Computed values

Calculations on GaAlN$_2$(10-10) in #156 with DFT (r2SCAN) yield a surface formation energy of 2.1 J/m2.

Calculations on Mg$_2$CdZnSe$_4$(102) in #121 with DFT (r2SCAN) yield a surface formation energy of 0.5 J/m2.

With DFT-PBEsol, we obtain for Sc$_5$HfN$_4$(401) in #12 a surface formation energy of 1.8 J/m2.

With DFT (r2SCAN), we obtain for the (111) surface of HoAuPb in F-43m a surface formation energy of 1.2 J/m2.

Calculations on ZrGa$_3$(101) in #139 with DFT (r2SCAN) yield a surface formation energy of 1.3 J/m2.

With DFT (r2SCAN), we obtain for HfFeAl(100) in #38 a surface formation energy of 1.9 J/m2.

With DFT (r2SCAN), we obtain for the (201) surface of FeGe in C2/m a surface formation energy of 1.3 J/m2.

With DFT (r2SCAN), we obtain for Hf$_4$CuSi$_4$(20-1) in #12 a surface formation energy of 2.0 J/m2.

Calculations on the (221) surface of YNi4Pt in Cmmm with DFT (r2SCAN) yield a surface formation energy of 2.0 J/m2.

Calculations on L12 Pd$_3$Sn(111) with DFT-PBEsol yield a surface formation energy of 1.4 J/m2.

Calculations on Ti$_6$AlSb(312) in #200 with DFT (r2SCAN) yield a surface formation energy of 1.8 J/m2.

With DFT (r2SCAN), we obtain for Y$_2$MgSe$_4$(100) in #227 a surface formation energy of 0.6 J/m2.

Calculations on Ag$_2$HgSiTe$_2$S$_2$(101) in #5 with r2SCAN+rVV10 yield a surface formation energy of 0.4 J/m2.

Calculations on orthorhombic perovskite NaPaO$_3$(001) with r2SCAN+rVV10 yield a surface formation energy of 1.2 J/m2.

Calculations on La$_{17}$Sn$_6$RuO$_{36}$(2-10) in #1 with DFT (r2SCAN) yield a surface formation energy of 0.7 J/m2.

Calculations on CaPdSb(101) in #62 with DFT (r2SCAN) yield a surface formation energy of 0.7 J/m2.

Calculations on the (211) surface of ZnSnSb2 in I-42d with DFT (r2SCAN) yield a surface formation energy of 0.5 J/m2.

Calculations on Ba$_2$Mg$_{15}$Al$_2$(10-11) in #166 (alternative slab cut) with r2SCAN+rVV10 yield a surface formation energy of 0.8 J/m2.

With DFT (r2SCAN), we obtain for an intermetallic ErPd3Zn2(11-20) slab in P63/mmc, #194 a surface formation energy of 1.4 J/m2.

Calculations on the (11-1) surface of Mg2Ge2As3P in C2 with DFT (r2SCAN) yield a surface formation energy of 0.7 J/m2.

Calculations on HgGa$_4$Sb$_4$Te(30-2) in #8 with r2SCAN+rVV10 yield a surface formation energy of 0.6 J/m2.

With DFT (r2SCAN), we obtain for ZrNiGe$_2$(010) in #55 (spin-restricted) a surface formation energy of 1.4 J/m2.

With DFT (r2SCAN), we obtain for Ti$_2$WPd(001) in #123 a surface formation energy of 1.9 J/m2.

With DFT (r2SCAN), we obtain for Cr3Si-type Nb$_3$Os(110) a surface formation energy of 2.9 J/m2.

With DFT (r2SCAN), we obtain for C14 HfAl$_2$(10-13) a surface formation energy of 1.9 J/m2.

Calculations on Cu$_2$Mn(AsO$_4$)$_2$(011) in #2 with r2SCAN+U yield a surface formation energy of 0.4 J/m2.

Calculations on ZrFe$_4$Al(311) in #216 with DFT (r2SCAN) yield a surface formation energy of 2.1 J/m2.

With r2SCAN+rVV10, we obtain for La$_5$As$_4$Te(010) in #71 a surface formation energy of 0.7 J/m2.

Calculations on Cu$_2$SiSeS$_2$(101) in #36 with DFT (r2SCAN) yield a surface formation energy of 0.5 J/m2.

With DFT (r2SCAN), we obtain for Th$_2$ScGa$_2$(310) in #127 a surface formation energy of 1.4 J/m2.

Calculations on the (121) surface of Sr8BiAl11O24Se2 in P-4, #81 with DFT (r2SCAN) yield a surface formation energy of 1.1 J/m2.

With DFT (r2SCAN), we obtain for MgCr$_2$Se$_4$(100) in #227 (remark: may be polar) a surface formation energy of 0.7 J/m2.